DFT results

Cl1 F2 Ge1 K1 (space group P2$_{1}$/m) | DFT-PBEsol | theoretical minimum direct band gap 3.364 eV
La2 O2 Pd1 (1 0 0) (space group I4/mmm), 7.9 Å film | vdW-DF2 | theoretical minimum direct band gap 0.605 eV
Cs2 I3 K1, (11$\bar{2}$0)-oriented film, about 10 Å thick ({110} on the underlying cubic axes), with Rb for the outermost Cs | DFT-PBEsol | theoretical minimum direct band gap 3.465 eV
Cu2 Hg1 S4 Si1 (space group I$\bar{4}$2m) | HSEsol+SOC | theoretical minimum direct band gap 1.561 eV
Bi1 Na2 Rb1 (space group Fm$\bar{3}$m) | HISS | theoretical minimum direct band gap 0.696 eV
Rb2MgHF3, (100) film, about 10 Å thick ({100} on the underlying tetragonal axes), with K for the outermost Rb | DFT-HSE06 | theoretical minimum direct band gap 5.034 eV
ordered CaS$_{0.8}$Se$_{0.2}$ (1 1 0) (space group C2/m), 7.6 Å film | DFT-HSE06 | theoretical minimum direct band gap 2.988 eV
CaSn2S3 (space group I4/mmm), (110) surface, 11.4 Å film | DFT-PBEsol | theoretical minimum direct band gap 1.321 eV